Calculated properties

Formula	System	Method	Remark	log10 of the net rate per site in s⁻¹ at 150 °C, for this reaction in the absence of competing ones	log10 of the net rate per site in s⁻¹ at 250 °C, for this reaction in the absence of competing ones	log10 of the net rate per site in s⁻¹ at 350 °C, for this reaction in the absence of competing ones	log10 of the net rate per site in s⁻¹ at 450 °C, for this reaction in the absence of competing ones
chlorinated monoclinic HfO$_{2}$(-111) slab with a terminal Cl density of 2.3 nm⁻² and a bridging Cl density of 6.9 nm⁻²	reaction Cl* + Hf(NMe2)4 → NMe2* + HfCl(NMe2)3 (Hf(NMe2)4 = tetrakis(dimethylamido)hafnium), supercell area 1.31 nm², p$_{gas}$ = 10 Pa	transition-state theory on rev-vdW-DF2//r²SCAN+rVV10	this method missed its lab check on sticking probabilities; a lower path may exist; includes the strain of a crowded layer	-15.9	-14.0	-12.7	-11.7